Calculated properties

At the PBEsol level, O at an interstitial site in the Σ9(114)[1-10] symmetric tilt grain boundary of bcc W (GB doped with 1 O per 0.21 nm², tension along z (GB normal) at 0 K, εxx = εyy = 0, 34-site bicrystal, min. width 4.5 Å, inter-GB distance 13 Å, εzz referred to the undoped bicrystal length, σzz > 0 for tension) (remark: not fully relaxed) shows a normal component of stress at 21% extension of 18.1 GPa and a normal component of stress at 24% extension of 20.4 GPa.
At the HSE06 level, the F_O–Y_Zr pair in monoclinic ZrO2 in No. 14 (charge +1, spin 1/2, on the O site with 3 Zr at a mean 2.09 Å, about C1 symmetry, nucleus: O with 2 Zr at 2.16 to 2.18 Å and 1 Y at 2.40 Å, with the most spin) shows a ¹⁷O A-tensor eigenvalue of smallest magnitude of 74.9 MHz, a ¹⁷O A-tensor eigenvalue of intermediate magnitude of 75.3 MHz, an oxygen-17 hyperfine interaction tensor eigenvalue farthest from zero of -282 MHz and a core-polarisation term of the isotropic ¹⁷O HFCC of 101 MHz.
According to PBEsol, SiC in F-43m (in compression along [110], other stresses relaxed) has a true compressive stress at 12% compression of 74.4 GPa.
At the binary-encounter-Bethe (BEB) theory on G0W0 levels//ωB97X-D3(BJ) level, gaseous AsH2Et (name: ethylarsine) (remark: not checked against measurements) shows a total electron-impact ionization cross section Q_ion(70 eV) of 11.1 Å², a total electron-impact ionization cross section Q_ion(100 eV) of 10.5 Å², a total electron-impact ionization cross section Q_ion(200 eV) of 7.93 Å², a total electron-impact ionization cross section Q_ion(500 eV) of 4.49 Å² and a total electron-impact ionization cross section Q_ion(1000 eV) of 2.68 Å².
At the HSE06 level, F on O's site in amorphous In-Ga-Zn oxide (In:Ga:Zn = 10:1:1) (at an O site originally bonded to In at 2.09 Å, In at 2.15 Å, In at 2.26 Å, In at 2.42 Å) (remark: a learned potential made the glass; not checked against measurements; one site in one model; one of its charges may have a lower form; the ion has left its site, so it's more like an interstitial near a neutral vacancy) shows a (+/-) defect level below the bottom of the conduction band of -0.98 eV.
According to DD-PBE0 on HSE06 geometries, Au on In's site in zinc-blende InP in F-43m (charge +1, spin 3/2, about Td symmetry, nucleus: P with 1 Au at 2.45 Å and 3 In at 2.58 Å, 2.45 Å from the atom with the most spin, mean of 4 alike) (remark: the ground state is unsure) has a ∫(ρ↑ − ρ↓) dV over the atom's Voronoi cell of 0.317 electrons.
According to r2SCAN on r2SCAN+rVV10 geometries, a surface Al atom (bonded to 3 N; 2.0 Å below the adsorbate-free surface's top heavy atom) beside reacted ZnEt2 (split into C2H5Zn (on F) and C2H5 (on Al)) on AlN(0001), with three F for every four top Al atoms (coverage 1.00 per nm²) (remark: the slab has an unscreened polarization field; other products may be lower) has an Al Bader charge (ground state) of 2.38 e.
According to r2SCAN on HSE06 geometries, the Ca_Hf–Si_Hf pair in monoclinic HfO2 (charge -1, spin 1/2, about C1 symmetry, nucleus: Si with 5 O at 1.67 to 1.84 Å, part of the defect, 1.73 Å from the atom with the most spin) (remark: this charge is never the stable one; the isotropic part lacks core polarization) has an isotropic hyperfine interaction with the ²⁹Si nucleus of 20.6 MHz and a ²⁹Si anisotropic hyperfine parameter b (with A∥ = a + 2b) of -0.34 MHz.